Calculations on an O atom (bonded to 1 In, 1 Ga and 2 Zn at 1.90 to 2.13 Å) in low-density amorphous InGaZnO4 (5.24 g/cm³) (defect-free quenched configuration #4) with r2SCAN with semicore states (remark: such values missed their lab check; a learned potential made the glass) yield a quadrupole coupling C_Q of ¹⁷O of 1.73 MHz.